DFT results

According to optB86b-vdW, AlZr4Mg3 (space group P4/mmm) has an atomic volume of 20.8 Å³/atom.
According to DFT-HSE06, Cd5S3Te2 (space group I-4m2) (-0.75% uniaxial strain along [001]) has an atomic volume of 29.1 Å³/atom.